HISS + transition-state theory with a kT/h prefactor predicts that a near-interface Ge dangling bond with two Si and one Ge back-bonds at SiO2 on strain-relaxed Si0.5Ge0.5(001) (0.9 Å into the Si0.5Ge0.5 from interface 1, total charge 0, reaction: Ge• + H2O → Ge-OH + H) (remark: one path at one site in one model; the released atom ends up bonded, not free; not checked against measurements) has a log₁₀ of the forward reaction rate (s⁻¹) including zero-point energy at 125 °C of 0.1 and a log₁₀ of the forward reaction rate (s⁻¹) including zero-point energy at 400 °C of 5.6.
HISS + transition-state theory with a kT/h prefactor predicts that an O vacancy near the interface of amorphous Al2O3 on amorphous InGa3Zn2O8 (4.9 Å into the amorphous InGa3Zn2O8 from interface 1, total charge +2, reaction: H in the O vacancy + H on a nearby anion → the vacancy + H2) (remark: one path at one site in one model; not checked against measurements) has a log₁₀ of the forward reaction rate (s⁻¹) including zero-point energy at 125 °C of -2.0 and a log₁₀ of the forward reaction rate (s⁻¹) including zero-point energy at 400 °C of 4.3.
HSE06 + transition-state theory with a kT/h prefactor gives oxygen atom at a regular site near the amorphous HfO2/amorphous InGa3Zn2O8 interface (4.0 Å into the amorphous InGa3Zn2O8 from interface 2, total charge +1, reaction: O-H → H on another O, sought towards the channel's middle) (remark: one path at one site in one model; not checked against measurements) a log₁₀ of the forward reaction rate (s⁻¹) including zero-point energy at 125 °C of -1.3 and a log₁₀ of the forward reaction rate (s⁻¹) including zero-point energy at 400 °C of 4.7.
RPBE + transition-state theory with a kT/h prefactor gives a C dangling bond back-bonded to three Si atoms near the Al2O3/4H-SiC(0001) interface (1.0 Å into the 4H-SiC from interface 2, the C face, (000-1), of 4H-SiC against Al2O3, total charge 0, reaction: C-H → bare C + H in a nearby bond) (remark: one path at one site in one model; the same calculation in HSE06 missed its lab check) a log₁₀ of the forward reaction rate (s⁻¹) including zero-point energy at 125 °C of -22.0 and a log₁₀ of the forward reaction rate (s⁻¹) including zero-point energy at 400 °C of -7.5.
r²SCAN + transition-state theory with a kT/h prefactor predicts that near-interface V_O in a Hf0.5Zr0.5O2/SiO2/Si(001) heterostructure (0.1 Å into the amorphous SiO2 from interface 2, the first interface of SiO2 with Hf0.5Zr0.5O2, total charge 0, reaction: the O vacancy + H2 → 2 H on its cations) (remark: one path at one site in one model; not checked against measurements) has a log₁₀ of the forward reaction rate (s⁻¹) including zero-point energy at 125 °C of 9.5, a log₁₀ of the forward reaction rate (s⁻¹) including zero-point energy at 400 °C of 11.1, a common logarithm of the zero-point-corrected back-reaction rate in s⁻¹ at 125 °C of -18.1 and a common logarithm of the zero-point-corrected back-reaction rate in s⁻¹ at 400 °C of -5.2.
LC-ωPBE + transition-state theory with a kT/h prefactor gives a C DB (C3≡C•, central C on a top-layer Si site) near the SiO2/4H-SiC interface (polar faces, model 4) (0.9 Å into the 4H-SiC from interface 1, the Si face, (0001), of 4H-SiC against SiO2, total charge 0, reaction: C• + HCl → C-Cl + H) (remark: one path at one site in one model; not checked against measurements) a log₁₀ of the forward reaction rate (s⁻¹) including zero-point energy at 125 °C of -3.3, a log₁₀ of the forward reaction rate (s⁻¹) including zero-point energy at 400 °C of 3.6, a common logarithm of the zero-point-corrected back-reaction rate in s⁻¹ at 125 °C of 8.1 and a common logarithm of the zero-point-corrected back-reaction rate in s⁻¹ at 400 °C of 10.3.
RPBE + transition-state theory with a kT/h prefactor predicts that a Si dangling bond (backed by two Si and one Ge, a model of the Pb1 centre) near the interface of SiO2 on strained Si0.75Ge0.25(001), lattice-matched in-plane to Si (1.0 Å into the Si0.75Ge0.25 from interface 1, total charge 0, reaction: Si-H + H2O → Si-OH + H2) (remark: one path at one site in one model; not checked against measurements) has a log₁₀ of the forward reaction rate (s⁻¹) including zero-point energy at 125 °C of -10.4 and a log₁₀ of the forward reaction rate (s⁻¹) including zero-point energy at 400 °C of -0.6.
r²SCAN + transition-state theory with a kT/h prefactor gives a near-interfacial O vacancy in the Al2O3/GaAs(001) heterostructure (Ga-terminated substrate) (5.8 Å into the amorphous Al2O3 from interface 1, the upper cation-terminated (001) face of GaAs against Al2O3, total charge +1, reaction: H in the O vacancy → the vacancy + H on a nearby anion) (remark: one path at one site in one model; an end point may not be fully relaxed; not checked against measurements) a log₁₀ of the forward reaction rate (s⁻¹) including zero-point energy at 125 °C of -14.6 and a log₁₀ of the forward reaction rate (s⁻¹) including zero-point energy at 400 °C of -3.1.
HISS + transition-state theory with a kT/h prefactor gives a dangling bond on an Al atom bonded to three N, near Si3N4/polar-Al0.25Ga0.75N interfaces (0.7 Å into the Al0.25Ga0.75N from interface 1, the metal face, (0001), of Al0.25Ga0.75N against Si3N4, total charge 0, reaction: Al• + H2 → Al-H + H) (remark: one path at one site in one model; the H2 is bound to the site; the released atom ends up bonded, not free; not checked against measurements) a log₁₀ of the forward reaction rate (s⁻¹) including zero-point energy at 125 °C of 7.2, a log₁₀ of the forward reaction rate (s⁻¹) including zero-point energy at 400 °C of 9.8, a common logarithm of the zero-point-corrected back-reaction rate in s⁻¹ at 125 °C of -1.9 and a common logarithm of the zero-point-corrected back-reaction rate in s⁻¹ at 400 °C of 4.4.
HISS + transition-state theory with a kT/h prefactor gives regular Ga-O bonding site near the all-amorphous interface of Al2O3 on InGaZnO4 (1.1 Å into the amorphous InGaZnO4 from interface 2, total charge 0, reaction: Ga-O + H2 → Ga-H + H-O) (remark: one path at one site in one model; may include a change elsewhere in the stack; not checked against measurements) a log₁₀ of the forward reaction rate (s⁻¹) including zero-point energy at 125 °C of 6.8, a log₁₀ of the forward reaction rate (s⁻¹) including zero-point energy at 400 °C of 9.5, a common logarithm of the zero-point-corrected back-reaction rate in s⁻¹ at 125 °C of 10.7 and a common logarithm of the zero-point-corrected back-reaction rate in s⁻¹ at 400 °C of 11.8.
LC-ωPBE + transition-state theory with a kT/h prefactor predicts that a Si dangling bond (backed by two Si and one O) near the interface of SiO2 on Si(001) (model 3) (0.7 Å into the Si from interface 2, total charge 0, reaction: Si• + H2 → Si-H + H) (remark: one path at one site in one model; the released atom ends up bonded, not free; the same calculation in HSE06 missed its lab check) has a log₁₀ of the forward reaction rate (s⁻¹) including zero-point energy at 125 °C of 4.9, a log₁₀ of the forward reaction rate (s⁻¹) including zero-point energy at 400 °C of 8.4, a common logarithm of the zero-point-corrected back-reaction rate in s⁻¹ at 125 °C of 5.2 and a common logarithm of the zero-point-corrected back-reaction rate in s⁻¹ at 400 °C of 8.6.
r²SCAN + transition-state theory with a kT/h prefactor predicts that a Si_3≡Si• defect near the interface of the HfO2/SiO2/Si(001) stack (0.4 Å into the Si from interface 1, the upper (001) face of Si against SiO2, total charge 0, reaction: Si-H → bare Si + H in a nearby bond) (remark: one path at one site in one model; the same calculation in HSE06 missed its lab check) has a log₁₀ of the forward reaction rate (s⁻¹) including zero-point energy at 125 °C of -17.0 and a log₁₀ of the forward reaction rate (s⁻¹) including zero-point energy at 400 °C of -4.5.
HSE06 + transition-state theory with a kT/h prefactor gives regular Hf-O bonding site near the all-amorphous interface of HfO2 on SiO2 (2.1 Å into the amorphous HfO2 from interface 1, total charge 0, reaction: Hf-O + H2 → Hf-H + H-O) (remark: one path at one site in one model; not checked against measurements) a log₁₀ of the forward reaction rate (s⁻¹) including zero-point energy at 125 °C of -11.4, a log₁₀ of the forward reaction rate (s⁻¹) including zero-point energy at 400 °C of -1.3, a common logarithm of the zero-point-corrected back-reaction rate in s⁻¹ at 125 °C of 10.7 and a common logarithm of the zero-point-corrected back-reaction rate in s⁻¹ at 400 °C of 11.8.
RPBE + transition-state theory with a kT/h prefactor gives a regular In-O bond near the amorphous Al2O3/bixbyite In2O3(001) interface (0.6 Å into the bixbyite In2O3 from interface 2, total charge 0, reaction: In-O + H2 → In-H + H-O) (remark: one path at one site in one model; not checked against measurements) a log₁₀ of the forward reaction rate (s⁻¹) including zero-point energy at 125 °C of -4.7 and a log₁₀ of the forward reaction rate (s⁻¹) including zero-point energy at 400 °C of 2.8.
HISS + transition-state theory with a kT/h prefactor gives an O vacancy near the interface of amorphous Al2O3 on amorphous SiO2 (6.1 Å into the amorphous SiO2 from interface 1, total charge 0, reaction: among the atoms of Si-Si + H2, a step that breaks H-H and forms Si-H and Si-H) (remark: one path at one site in one model; a more direct path may be much lower; may include a change elsewhere in the stack; not checked against measurements) a log₁₀ of the forward reaction rate (s⁻¹) including zero-point energy at 125 °C of -0.7, a log₁₀ of the forward reaction rate (s⁻¹) including zero-point energy at 400 °C of 5.1, a common logarithm of the zero-point-corrected back-reaction rate in s⁻¹ at 125 °C of -40.0 and a common logarithm of the zero-point-corrected back-reaction rate in s⁻¹ at 400 °C of -18.1.
r²SCAN + transition-state theory with a kT/h prefactor predicts that O vacancy close to the Si(001)/Al2O3 interface (1.4 Å into the amorphous Al2O3 from interface 1, the upper (001) face of Si against Al2O3, total charge +1, reaction: H in the O vacancy → the vacancy + H on a nearby anion) (remark: one path at one site in one model; not checked against measurements) has a log₁₀ of the forward reaction rate (s⁻¹) including zero-point energy at 125 °C of -19.4 and a log₁₀ of the forward reaction rate (s⁻¹) including zero-point energy at 400 °C of -6.0.